Task: estimate the r2SCAN+rVV10 with HSE06 band edges result for the gallium(010)/orthorhombic perovskite-type lanthanum scandate (001) interface.
Answer: electron barrier 2.09 eV

Task: estimate the r2SCAN with HSE06 band edges result for Pt2Ge on InAlP2(001) (remark: this method failed a lab check: a barrier's change between two contacts on one III–V crystal; this method failed a lab check: a barrier's change between two nitrides or other such compounds on Si or Ge).
Answer: electron barrier 0.937 eV and hole barrier 1.30 eV

Task: estimate the r2SCAN+rVV10 with HSE06 band edges result for Fm-3m HfN(100) on I-42d CuInTe2(001) (remark: this method failed a lab check: a barrier's change between two metals on one substrate).
Answer: electron barrier 0.714 eV and hole barrier 0.117 eV

Task: estimate the r2SCAN+rVV10 with HSE06 band edges result for a tetragonal CoPt(100) contact to antifluorite sodium telluride (110), coincidence cell 2 (remark: this method failed a lab check: a barrier's change between two metals on one substrate).
Answer: electron barrier 1.11 eV and hole barrier 1.61 eV

Q: What does r2SCAN with hybrid band edges give for the a-La2Sr2O5–4H-SiC interface (remark: a learned potential made the glass; this method failed a lab check: barrier for electrons)?
A: The electron barrier is -0.106 eV.

Q: What does r2SCAN+rVV10 with HSE06 band edges give for a cubic niobium monoxide (110) contact to orthorhombic zinc orthostannate (010) [spinel (110)], coincidence cell 2 (remark: this method failed a lab check: a barrier's change between two metals on one substrate)?
A: The electron barrier is 0.398 eV and the hole barrier is 2.42 eV.

Task: estimate the r2SCAN+rVV10 with HSE06 band edges result for the indium(101)/Li-terminated γ-LiAlO2-type lithium aluminate (101) interface.
Answer: electron barrier 2.26 eV

Task: estimate the r2SCAN+rVV10 with HSE06 band edges result for the gold(111)/litharge-type lead(II) oxide (001) interface.
Answer: electron barrier 1.06 eV

Task: estimate the r2SCAN with hybrid band edges result for amorphous Ta0.7Hf0.3O2.35 on 4H-SiC (remark: a learned potential made the glass; this method failed a lab check: barrier for electrons).
Answer: electron barrier 0.513 eV

Task: estimate the r2SCAN+rVV10 with HSE06 band edges result for a cubic neodymium monoselenide (100) contact to defect chalcopyrite zinc indium selenide (100) (remark: this method failed a lab check: a barrier's change between two metals on one substrate; 4f levels left out).
Answer: electron barrier -0.0308 eV and hole barrier 1.85 eV

Task: estimate the r2SCAN+rVV10 with HSE06 band edges result for 1L-WS2 supported on hafnium(0001) (remark: the sheet didn't stay whole; this method failed a lab check: a barrier's change between two contacts, against spectra).
Answer: electron barrier 0.838 eV and hole barrier 1.23 eV

Q: What does r2SCAN+rVV10 with HSE06 band edges give for a fcc rhodium(110) contact to tetragonal InGaSb2(100) [zincblende (110)] (remark: this method failed a lab check: a barrier's change between two metals on one substrate)?
A: The electron barrier is 0.0768 eV and the hole barrier is 0.0357 eV.

Task: estimate the r2SCAN+rVV10 with HSE06 band edges result for an antifluorite dirhodium phosphide (110) contact to orthorhombic LaOS(201) (remark: this method failed a lab check: a barrier's change between two metals on one substrate).
Answer: electron barrier 1.39 eV and hole barrier 1.12 eV

Task: estimate the r2SCAN+rVV10 with HSE06 band edges result for Fm-3m ScB12(110) on P-4m2 InGaAs2(100) [zincblende (110)] (remark: this method failed a lab check: a barrier's change between two metals on one substrate).
Answer: electron barrier -0.144 eV and hole barrier 0.703 eV

Q: What does r2SCAN+rVV10 with HSE06 band edges give for the ruthenium(0001)/gallium oxide (01−12) (corundum type) interface?
A: The electron barrier is 1.60 eV.

Task: estimate the r2SCAN+rVV10 with HSE06 band edges result for 1L-phosphorene supported on iron(110) (remark: the sheet didn't stay whole; this method failed a lab check: a barrier's change between two contacts, against spectra).
Answer: electron barrier 0.626 eV and hole barrier 0.892 eV

Q: What does r2SCAN+rVV10 with HSE06 band edges give for the iron(110)/fluorite-type calcium fluoride (111) interface?
A: The electron barrier is 3.44 eV.

Q: What does r2SCAN+rVV10 with HSE06 band edges give for I4/mmm ZrAl3(101) on C2/m Zn2V2O7(110) (remark: this method failed a lab check: a barrier's change between two metals on one substrate)?
A: The electron barrier is 0.323 eV and the hole barrier is 3.13 eV.

Task: estimate the r2SCAN+rVV10 with HSE06 band edges result for a cubic TiRu(100) contact to cubic potassium hexachloroplatinate (100) (remark: this method failed a lab check: a barrier's change between two metals on one substrate).
Answer: electron barrier 0.200 eV and hole barrier 2.72 eV

Q: What does r2SCAN+rVV10 with HSE06 band edges give for an orthorhombic LaRh(010) contact to trigonal CaMg2Bi2(0001) (remark: this method failed a lab check: a barrier's change between two metals on one substrate)?
A: The electron barrier is 0.671 eV.

Task: estimate the r2SCAN+rVV10 with HSE06 band edges result for a δ-NbN(100) contact to sulvanite-type copper vanadium selenide (110) (remark: this method failed a lab check: a barrier's change between two metals on one substrate).
Answer: electron barrier 0.573 eV and hole barrier 1.12 eV

Task: estimate the r2SCAN with HSE06 band edges result for zirconium/Ga2AsP(001) (remark: this method failed a lab check: a barrier's change between two contacts on one III–V crystal; this method failed a lab check: a barrier's change between two nitrides or other such compounds on Si or Ge).
Answer: electron barrier 0.663 eV and hole barrier 1.14 eV

Task: estimate the r2SCAN+rVV10 with HSE06 band edges result for Pd(111) on HfO2(−111) (baddeleyite structure).
Answer: electron barrier 2.63 eV

Task: estimate the r2SCAN+rVV10 with HSE06 band edges result for a hexagonal carbon(0001) contact to tetragonal Sr4P2O(101) (remark: this method failed a lab check: a barrier's change between two metals on one substrate).
Answer: electron barrier 1.60 eV and hole barrier 0.310 eV